{"formula": "extra Co atom in ordinary-density amorphous SiO2 built by bond switching", "case": "q = +2, midgap Fermi level, mean over the most stable site in each supercell", "xc": "PBEsol on r2SCAN geometries", "remark": "not checked against measurements; the glass is a bond-switching model", "solution energy (against bulk Co) [eV]": 4.94, "solution energy (against a free Co atom) [eV]": -0.88}
{"formula": "AuAl2", "sg": "Fm-3m", "case": "Ni on Au's site", "xc": "PBEsol on r2SCAN geometries", "remark": "not checked against measurements", "solution energy (against bulk Ni and bulk Au) [eV]": -0.04}
{"formula": "C1 Mo2", "sg": "Pbcn", "case": "Mg on the Mo site", "xc": "RPBE on r2SCAN geometries", "remark": "not checked against measurements", "solution energy (against bulk Mg and bulk Mo) [eV]": 0.75}
{"formula": "RuSi", "sg": "Pm-3m", "case": "Mo on Si's site", "xc": "r²SCAN", "remark": "not checked against measurements", "solution energy (against bulk Mo and bulk Si) [eV]": 2.55}
{"formula": "Ir1 O2", "sg": "P42/mnm", "case": "Rh on the O site, chemical-potential range limited by precipitation of the pure elements or by vacancies forming spontaneously, without other compounds as competing phases", "xc": "PBEsol on r2SCAN geometries", "remark": "not checked against measurements", "solution energy (Ir-rich, Rh from bulk Rh) [eV]": 5.19, "solution energy (O-rich, Rh from bulk Rh) [eV]": 6.52}
{"formula": "Si2 Ti1", "sg": "Cmcm", "case": "Zr on the Ti site, chemical-potential range limited by precipitation of the pure elements or by vacancies forming spontaneously, without other compounds as competing phases", "xc": "optB86b-vdW on r2SCAN geometries", "remark": "not checked against measurements", "solution energy (Ti-rich, Zr from bulk Zr) [eV]": -0.01, "solution energy (Si-rich, Zr from bulk Zr) [eV]": -1.71}
{"formula": "V", "sg": "Im-3m", "case": "Cl interstitial, energetically preferred site, Cl with 6 neighboring V, referenced to Cl2 gas", "xc": "RPBE on rescaled r2SCAN geometries", "remark": "not checked against measurements; run without spin, though r2SCAN would give the crystal moments", "solution energy (without zero-point energy) [eV]": 1.44, "solution energy (with zero-point energy from r2SCAN) [eV]": 1.50}
{"formula": "Ni3Si", "sg": "Pm-3m", "case": "Mg on Ni's site", "xc": "optB86b-vdW on r2SCAN geometries", "remark": "not checked against measurements", "solution energy (against bulk Mg and bulk Ni) [eV]": 0.75}
{"formula": "CoSi2", "sg": "Fm-3m", "case": "O trapped at a vacancy of Si, O next to 1 Si and 2 Co, including the vacancy's formation, O taken from H2O with release of H2, removed Si referred to the pure element", "xc": "RPBE on rescaled r2SCAN geometries", "remark": "not checked against measurements", "solution energy (without zero-point energy) [eV]": 3.31, "solution energy (with zero-point energy from r2SCAN) [eV]": 3.10}
{"formula": "a-SiO2 (1 OH : 6 Si) with a single Co interstitial", "case": "q = +3, midgap Fermi level, mean over the most stable site in each supercell", "xc": "r2SCAN+rVV10 on r2SCAN geometries", "remark": "not checked against measurements; the glass is a bond-switching model; charge or spin leaves the guest in some cells", "solution energy (against bulk Co) [eV]": 7.41, "solution energy (against a free Co atom) [eV]": 2.52}
{"formula": "Al1 Os1", "sg": "Pm-3m", "case": "Ag on the Os site, chemical-potential range limited by precipitation of the pure elements or by vacancies forming spontaneously, without other compounds as competing phases", "xc": "PBEsol on r2SCAN geometries", "remark": "not checked against measurements", "solution energy (Os-rich, Ag from bulk Ag) [eV]": 0.36, "solution energy (Al-rich, Ag from bulk Ag) [eV]": -0.35}
{"formula": "C1 W1", "sg": "P-6m2", "case": "Cl interstitial, most stable configuration, Cl on the site of a displaced C atom, 6 W and 9 C neighboring Cl, host C left off lattice positions, relative to Cl2 gas", "xc": "r²SCAN", "remark": "not checked against measurements; the small cell strains the interstitial, raising its energy", "solution energy (without zero-point energy) [eV]": 8.57, "solution energy (with zero-point energy) [eV]": 8.63}
{"formula": "Si3 Ti5", "sg": "P63/mcm", "case": "B bound to the Ti vacancy, the lowest of the inequivalent Ti sites, B next to 1 Si and 8 Ti, one Si atom moved from its own site to a site of Ti, including the vacancy's formation, B taken from B2H6 with release of H2, removed Ti referred to the pure element", "xc": "PBEsol on rescaled r2SCAN geometries", "remark": "not checked against measurements; a site further from the vacancy may bind it more", "solution energy (without zero-point energy) [eV]": 2.66, "solution energy (with zero-point energy from r2SCAN) [eV]": 2.30}
{"formula": "B2 Hf1", "sg": "P6/mmm", "case": "Os on the B site, chemical-potential range limited by precipitation of the pure elements or by vacancies forming spontaneously, without other compounds as competing phases", "xc": "r²SCAN", "remark": "not checked against measurements; may not be converged with the cell's size", "solution energy (Hf-rich, Os from bulk Os) [eV]": 5.30, "solution energy (B-rich, Os from bulk Os) [eV]": 6.91}
{"formula": "Cu", "sg": "Fm-3m", "case": "substitutional Cd atom", "xc": "optB86b-vdW on r2SCAN geometries", "remark": "not checked against measurements", "solution energy (against bulk Cd) [eV]": 0.50}
{"formula": "interstitial Mg in amorphous Ru80P20", "case": "inserted into the largest voids, then relaxed, average over sites", "xc": "r²SCAN", "remark": "not checked against measurements; a learned potential made the glass", "solution energy (against bulk Mg) [eV]": 0.51}
{"formula": "Y2Si2O7 glass", "case": "one H2 molecule, lowest-energy site in one cell, centered 2.5 Å from the nearest atom of the pristine glass, shortest contact H–O 2.17 Å", "xc": "r2SCAN+rVV10", "remark": "not checked against measurements; a learned potential made the glass", "solution energy (from the free gas, negative if bound) [eV]": -0.22, "zero-point correction to the solution energy [eV]": 0.16}
{"formula": "Mo3Si", "sg": "Pm-3n", "case": "interstitial Ge", "xc": "optB86b-vdW on r2SCAN geometries", "remark": "not checked against measurements", "solution energy (against bulk Ge) [eV]": 6.16}
{"formula": "interstitial Ta in amorphous Ru70Ta30", "case": "inserted into the largest voids, then relaxed, average over sites", "xc": "RPBE on r2SCAN geometries", "remark": "not checked against measurements; a learned potential made the glass", "solution energy (against bulk Ta) [eV]": -0.30}
{"formula": "an extra Hf atom in amorphous Ru80P20", "case": "relaxed from the largest voids, mean over sites", "xc": "PBEsol on r2SCAN geometries", "remark": "not checked against measurements; a learned potential made the glass", "solution energy (against bulk Hf) [eV]": -0.88}
{"formula": "amorphous SnO2", "case": "one Ar atom, at one cell's lowest site, centred 2.71 Å from the nearest atom of the undisturbed glass, closest contact Ar to O 2.81 Å", "xc": "r2SCAN+rVV10", "remark": "not checked against measurements; a learned potential made the glass", "solution energy (from the free gas, negative if bound) [eV]": 0.08, "zero-point correction to the solution energy [eV]": 0.02}
{"formula": "W", "sg": "Pm-3n", "case": "one bromine atom captured by a single vacancy, Br in V_W at the preferred W site, CN = 10 W, vacancy cost included, Br supplied by HBr with H2 given off", "xc": "PBEsol on rescaled r2SCAN geometries", "remark": "not checked against measurements", "solution energy (without zero-point energy) [eV]": 4.90, "solution energy (with zero-point energy from r2SCAN) [eV]": 4.90}
{"formula": "As2Se3 glass", "case": "one H2O molecule, lowest-energy site in one cell, centered 2.77 Å from the nearest atom of the pristine glass, shortest contact H–Se 2.38 Å", "xc": "r2SCAN on r2SCAN+rVV10 geometries", "remark": "not checked against measurements; a learned potential made the glass", "solution energy (from the free gas, negative if bound) [eV]": -0.39}
{"formula": "amorphous GeSe", "case": "one Ar atom, at one cell's lowest site, centred 2.74 Å from the nearest atom of the undisturbed glass, closest contact Ar to Se 3.34 Å", "xc": "rev-vdW-DF2 on r2SCAN+rVV10 geometries", "remark": "not checked against measurements; a learned potential made the glass", "solution energy (from the free gas, negative if bound) [eV]": 0.21}
{"formula": "an extra Ir atom in amorphous CaMgSi2O6", "case": "charge +3, Fermi level at mid-gap, mean over cells' lowest sites", "xc": "DD-PBE0 on r2SCAN geometries", "remark": "not checked against measurements; a learned potential made the glass", "solution energy (against a free Ir atom) [eV]": -2.91}
{"formula": "Al1 N1 Ti2", "sg": "P63/mmc", "case": "Os on the Ti site", "xc": "optB86b-vdW on r2SCAN geometries", "remark": "not checked against measurements", "solution energy (against bulk Os and bulk Ti) [eV]": 2.73}
{"formula": "Ni2Al3", "sg": "P-3m1", "case": "Fe on Ni's site", "xc": "RPBE on r2SCAN geometries", "remark": "not checked against measurements", "solution energy (against bulk Fe and bulk Ni) [eV]": 1.15}
{"formula": "interstitial Ge in amorphous Ta39Al14N47", "case": "inserted into the largest voids, then relaxed, average over sites", "xc": "r²SCAN", "remark": "not checked against measurements; a learned potential made the glass", "solution energy (against bulk Ge) [eV]": 2.36}
{"formula": "Ni2 Si1", "sg": "Pnma", "case": "Zr on the Ni site, most favorable crystallographically distinct site, rich conditions limited only by the pure elements or spontaneous vacancies, no other intermetallics or compounds included", "xc": "PBEsol on r2SCAN geometries", "remark": "not checked against measurements", "solution energy (Ni-rich, Zr from bulk Zr) [eV]": 1.09, "solution energy (Si-rich, Zr from bulk Zr) [eV]": 0.15}
{"formula": "PtAl2", "sg": "Fm-3m", "case": "Br trapped at a vacancy of Al, Br next to 4 Pt and 6 Al, including the vacancy's formation, Br taken from HBr with release of H2, removed Al referred to the pure element", "xc": "RPBE on rescaled r2SCAN geometries", "remark": "not checked against measurements", "solution energy (without zero-point energy) [eV]": 3.06, "solution energy (with zero-point energy from r2SCAN) [eV]": 3.06}
{"formula": "Mo3Al", "sg": "Pm-3n", "case": "W on Al's site, rich limits set by the pure elements or spontaneous vacancies, ignoring other compounds", "xc": "RPBE on r2SCAN geometries", "remark": "not checked against measurements", "solution energy (Mo-rich, W from bulk W) [eV]": 0.73, "solution energy (Al-rich, W from bulk W) [eV]": 1.65}
{"formula": "Ti", "sg": "P63/mmc", "case": "P trapped at a vacancy, P next to 12 Ti, including the vacancy's formation, P taken from P2 gas", "xc": "RPBE on rescaled r2SCAN geometries", "remark": "not checked against measurements", "solution energy (without zero-point energy) [eV]": -2.22, "solution energy (with zero-point energy from r2SCAN) [eV]": -2.21}